Simulation summary

Crystal; Space group; Functional; Remark; E_f [eV/atom]
VRu5Co4; P4/mmm; DFT-r2SCAN; doubtful: it includes the strain energy of another functional's geometry; 0.13
intermetallic CoNiAl2; #6; DFT-PBEsol; -; -0.33
ordered Si0.5Ge0.5; #164; DFT (LDA); doubtful: it includes the strain energy of another functional's geometry; 0.03
ordered Cd0.5Hg0.5S0.5Se0.5; #160; DFT-PBEsol; -; -0.37
GaTaSe4 (gallium tantalum selenide); #65; DFT-PBE; -; -0.46
ordered TlGaSe0.5Te1.5; #65; DFT-PBEsol; -; -0.37
intermetallic In5Sn; #155; DFT (LDA); -; 0.02
CaCrMnO4 (calcium chromium manganese oxide); #31; PBE+U; -; -2.57
intermetallic TaWRh6; #123; DFT-r2SCAN; -; -0.44
MoReS2Te2; P-6m2; DFT (LDA); -; -0.41
ordered Ga0.8Al0.2Sb; #82; DFT-PBE; doubtful: it includes the strain energy of another functional's geometry; -0.15
GaBPAs; #160; DFT-PBEsol; -; -0.11
ZnSnO2 (zinc tin oxide); #99; rev-vdW-DF2; -; -1.27
CoAg3; P-6m2; MACE-MPA-0 (machine-learned potential); -; 0.27
Ti3V2CN4; #166; PET-OMat-S (machine-learned potential); -; -1.37
TaTi3Si4 (tantalum titanium silicide); #47; SCAN; doubtful: it includes the strain energy of another functional's geometry; -0.45